NbSe2 (P63/mmc), sheet, 1 layer
functional: PBE+D3(BJ)
work function φ: 4.9 eV

InGaN2 (Cm), (010) surface, 5.0 Å film
functional: PBEsol
IP: 5.4 eV